Computed values

aqueous oxidation of the Si-H bond of Si(OSiH3)(SiH3)2-H (a cluster model of silicon's native oxide) by HO2⁻, 3 additional explicit water molecules, 1 M etchant, stepwise oxidation by PBE0-D3(BJ)/SMD//B3LYP-D4 (remark: this method missed its lab check) -> Gibbs energy of activation at 25 °C taken as the largest increase from the reactants or any preceding minimum 43.2 kJ/mol, log10(k_Eyring/s⁻¹) per bond at 25 °C with 1 mol/L etchant 5.2
reaction of H2SO4 with Al(OH)2(H2O)–OAl(OH)2(H2O) (model compound for Al2O3) that cleaves the Al–O linkage in aqueous solution, microsolvated by 3 additional H2O, c(preassociated etchant) = 1 mol/L, entering ligand first adds to the metal center by r2SCAN-D4/SMD//B3LYP-D4 (remark: this method missed its lab check; the metal has fewer neighbors than in many solids, so may react far more easily than its film; the metal may hold too few waters; ωB97M-V's barriers on metals are below measured ones; forms with a further bridge, which can be much lower, were left out) -> Gibbs energy of activation at 25 °C taken as the largest increase from the reactants or any preceding minimum 58.8 kJ/mol, log10(k_Eyring/s⁻¹) per bond at 25 °C with 1 mol/L pre-associated etchant 2.5